Computed values

crystal, system, theory, remark, initial-state In 1s core-level binding energy shift relative to the In average in the defect-free film [eV], initial-state In 1s core-level binding energy shift relative to the same atom in the defect-free structure [eV]
amorphous InZnO_x (In/Zn = 2/1), "In atom (bonded to 5 O; 3.69 Å from the defect) at interstitial H (charge -1; as a hydroxyl; nearest metals In at 2.4 Å, In at 2.6 Å, Zn at 2.7 Å, Zn at 2.7 Å and In at 2.8 Å)", DFT-r2SCAN, "not checked against measurements; a learned potential made the glass; it may ionize in a larger cell; metals trap two of the electrons, and in HSE06 such forms are almost never as stable as charge +1; without the cell's charged background, about 0.2 eV higher per unit of positive charge; with the core hole its sign may differ", -0.10, -0.01
amorphous In-Ga-Zn-O (In:Ga:Zn = 3:1:1), "In atom (bonded to 6 O; 3.76 Å from the defect) at interstitial H (charge -1; as H on metal; nearest metals In at 1.7 Å, Ga at 2.4 Å, Ga at 2.9 Å, In at 2.9 Å and In at 3.2 Å)", DFT-r2SCAN, "not checked against measurements; a learned potential made the glass; usually not the lowest form at this charge; without the cell's charged background, about 0.2 eV higher per unit of positive charge; with the core hole its sign may differ", -0.06, 0.00
amorphous InGaO_x (In/Ga = 2/1), "In atom (neighbours O at 2.04, 2.15, 2.25, 2.25 and 2.44 Å; H at 1.77 Å; nearest metal Ga at 3.29 Å; 1.77 Å from the defect) at interstitial H (charge -1; as H on metal; nearest metals In at 1.8 Å, Ga at 2.5 Å, Ga at 2.8 Å, Ga at 2.9 Å and Ga at 3.0 Å)", DFT-r2SCAN, "not checked against measurements; a learned potential made the glass; usually not the lowest form at this charge; includes a lasting rearrangement of the glass; without the cell's charged background, about 0.2 eV higher per unit of positive charge; with the core hole its sign may differ", -0.03, 0.26